crystal, space group, system, theory, remark, result
CoFe, R-3m, "(11-20) surface, 5.1 Å film", LDA, -, "near-Fermi-level density of states (DOS, window half-width ≈ 0.2 eV) 1.253 states/eV per atom; degree of spin polarisation around E_F -63.71 %; maximum local spin moment 2.807 μ_B"
IrCu₅, "C2/m, monoclinic", "(100)-oriented surface, 18.8 Å slab", r²SCAN, -, electron work function 5.0 eV
ReMoWO₉, "P3m1, trigonal", -, LDA, -, ΔH_f -2.2 eV atom⁻¹
α-quartz SiO₂, -, -, BLYP, doubtful, reciprocal of the direction-averaged inverse hole effective mass 3.434 mₑ